Computed values

aluminum nitride, Co on the Al site, charge +1, spin 5/2, about C3v symmetry, nucleus: Co with 4 N at 1.90 Å, part of the defect and with the most spin by r2SCAN on HSE06 geometries (remark: transition-metal guests' couplings missed their lab check; the orbital term is left out, and may be large; in a test radical the isotropic part was over 25% off the all-electron value) -> isotropic ⁵⁹Co hyperfine coupling a -106 MHz, axial ⁵⁹Co hyperfine coupling b (A∥ = a + 2b) 0.58 MHz
hafnium silicate [I41/amd], Co on the Hf site, charge -2, spin 3/2, about Cs symmetry, nucleus: Co with 6 O at 2.05 to 2.33 Å, part of the defect and with the most spin by DD-PBE0 on HSE06 geometries (remark: transition-metal guests' couplings missed their lab check; the orbital term is left out, and may be large) -> isotropic ⁵⁹Co hyperfine coupling a -178 MHz, axial ⁵⁹Co hyperfine coupling b (A∥ = a + 2b) -12.2 MHz